Computed values

[LDA] SnGeSSe [Pm], nanosheet, layer count 1 (remark: doubtful): average electron effective mass = 0.24 m₀